First-principles data

ωB97X-D3(BJ) gives the gas-phase reaction MoCp2 + SiH3NHSiH3 → MoH(N(SiH3)2)Cp2 (second reactant: a molecular model of an imide bridge; surface modeled: silicon nitride) an atomic charge of Mo in the first reactant from Hirshfeld population analysis of 0.36 e, a reacting H-N bond distance in reactant 2 of 1.01 Å and a Mayer's bond order for the reacting hydrogen-nitrogen bond in the second-listed reactant of 0.91.